Calculated properties

Within LAK, Ga5BN6 (space group P-62m) (remark: doubtful: it includes the strain energy of another functional's geometry) is found to have an excess enthalpy over a mechanical mixture of P-6m2 BN and P-6m2 GaN of 133.8 meV atom⁻¹.